DFT results

When an O atom (bonded to 2 In and 2 Zn; 3.33 Å from the defect) at an O vacancy (charge 0; the missing O was bonded to 1 In, 1 Ga and 1 Zn; nearest metals In at 1.6 Å, Ga at 1.7 Å, Zn at 2.2 Å, Zn at 3.0 Å and Ga at 3.6 Å) in amorphous InGaZnO4 (a-InGaZnO4) is calculated with r2SCAN (remark: not checked against measurements; a learned potential made the glass; with the core hole its sign may differ), the initial-state ΔBE(O 1s) vs. the O mean in the defect-free film is 0.49 eV and the O 1s BE shift (initial state only, same atom, defective minus pristine) is 0.05 eV.